## Ni-diopside (CaNiSi₂O₆), (110) slab, terminated by O (out of SiO₂), with SiO (out of SiO₂) and O beneath, from the bulk band edges
r²SCAN+U results
IP: 8.0 eV

## rock-salt CdS, interstitial H (Hᵢ)
r²SCAN with HSE06 band edges results
donor level (+/0) above Ev: 1.23 eV
donor level (+/0) below Ec: 0.00 eV